We ran hybrid DFT (HSE06) on In1 Sc1 Se3 (R3m, rhombohedral) and found that its calculated least direct gap is 1.80 eV.
We ran DFT (r2SCAN) on Ag8 Ge7 P24 Si8 Ta1 (Cm, monoclinic) and found that its volume is 20.2 Å³/atom.
We ran DFT (r2SCAN) on Dy1 Pb1 Pd1 (P-62m, hexagonal) and found that its bulk modulus is 94 GPa.
When N1 Zr2 (P4_2/mnm, tetragonal) is calculated with DFT (r2SCAN), the elongation of the equilibrium shape is 1.04, the flatness of the equilibrium shape is 1, the share of the equilibrium shape on its main form of face is 42 %, the mean surface energy of the equilibrium shape is 2.07 J/m², the formation energy of a 5 nm particle is -1.118 eV per atom and the sphericity of the equilibrium shape is 0.95.
We ran r2SCAN+rVV10 on Cu1 Sb1 Se1 (C2/m, monoclinic) and found that its surface energy of the lowest termination of the easiest face is 0.19 J/m².
We ran DFT (r2SCAN) on δ′-Ti2N (I41/amd) and found that its density is 4.83 g/cm³, its energy above competing phases is 15 meV/atom, its cohesive energy is 6.15 eV/atom and its states at Fermi level is 0.40 per eV per atom. In the lab, Ti2N (P42/mnm) shows a density of 4.913 g/cm³ (X-ray density).
When Si4Se3S (Pmn21) is calculated with hybrid DFT (HSE06), the volume is 20.8 Å³/atom.
We ran hybrid DFT (HSE06) on Ag1 In1 S1 Te1 (I2_12_12_1, orthorhombic) and found that its formation energy is -0.46 eV/atom.